Simulation summary

compound  case  theory  sum of the atomic-sphere magnetic moments of the departing fragment at 107.06 fs [μB]  sum of the atomic-sphere magnetic moments of the departing fragment at 143.96 fs [μB]  sum of the atomic-sphere magnetic moments of the departing fragment at 184.58 fs [μB]
m-HfO2(-111) surface, modified from bare by replacing O with 2 Cl (0.8 nm⁻²)  recoil ejection of Hf from the surface, kick along the outward normal to the Hf atom, which has 5 Hf-O and 2 Hf-Cl bonds to the surface and lies 1.77 Å below the highest atom, 1.31 nm² cell at 0 K, one trajectory after a recoil of 25.53 eV, the departing fragment being the kicked atoms with any ligands that hung on them, less any that have broken away  r2SCAN molecular dynamics  0.00  0.00  0.00